- Cs2ZrBr4Cl2 in C2/m: r2SCAN+rVV10 density-of-states mass of conduction electrons 4.3 m_0, CB effective density of states at 300 K 2.3e+20 cm⁻³, CB1–CB2 separation 0.09 eV, effective mass of a hole (m*h) 2.5 m_0, hole density-of-states effective mass 5.7 m_0, VB effective density of states at 300 K 3.4e+20 cm⁻³
- Li4PtRhO6 in C2: r2SCAN density-of-states mass of conduction electrons 14 m_0, CB effective density of states at 300 K 1.3e+21 cm⁻³, E(next same-spin CB) − E(lowest CB) 2.01 eV, effective mass of a hole (m*h) 5.8 m_0, hole density-of-states effective mass 7.9 m_0, VB effective density of states at 300 K 5.6e+20 cm⁻³
- Rb2Sr2IrO6 in C2/m: r2SCAN density-of-states mass of conduction electrons 11 m_0, CB effective density of states at 300 K 9.2e+20 cm⁻³, E(next same-spin CB) − E(lowest CB) 0.01 eV, effective mass of a hole (m*h) 7.7 m_0, hole density-of-states effective mass 14 m_0, VB effective density of states at 300 K 1.3e+21 cm⁻³
- Tl2PbTcBr8 in P2/m: r2SCAN+rVV10 density-of-states mass of conduction electrons 7.3 m_0, CB effective density of states at 300 K 4.9e+20 cm⁻³, E(next same-spin CB) − E(lowest CB) 0.02 eV, effective mass of a hole (m*h) 1.2 m_0, hole density-of-states effective mass 1.5 m_0, VB effective density of states at 300 K 4.5e+19 cm⁻³
- beta-Sr2CrO4 in Pna21: r2SCAN+U density-of-states mass of conduction electrons 17 m_0, CB effective density of states at 300 K 1.8e+21 cm⁻³, E(next same-spin CB) − E(lowest CB) 0.00 eV, effective mass of a hole (m*h) 16 m_0, hole density-of-states effective mass 13 m_0, VB effective density of states at 300 K 1.1e+21 cm⁻³
- La2GeAt2 in R-3m: r2SCAN+rVV10 density-of-states mass of conduction electrons 2.3 m_0, CB effective density of states at 300 K 8.7e+19 cm⁻³, CB1–CB2 separation 1.57 eV, effective mass of a hole (m*h) 1.1 m_0, hole density-of-states effective mass 4.8 m_0, VB effective density of states at 300 K 2.6e+20 cm⁻³
- Tm2CBrCl in P3m1: r2SCAN+rVV10 density-of-states mass of conduction electrons 1.5 m_0, CB effective density of states at 300 K 4.7e+19 cm⁻³, CB1–CB2 separation 3.50 eV, effective mass of a hole (m*h) 2.2 m_0, hole density-of-states effective mass 5.0 m_0, VB effective density of states at 300 K 2.8e+20 cm⁻³
- RbLa2Ti2NbO10 in P4mm: r2SCAN density-of-states mass of conduction electrons 1.1 m_0, CB effective density of states at 300 K 2.9e+19 cm⁻³, CB1–CB2 separation 0.32 eV, effective mass of a hole (m*h) 3.8 m_0, hole density-of-states effective mass 11 m_0, VB effective density of states at 300 K 9.7e+20 cm⁻³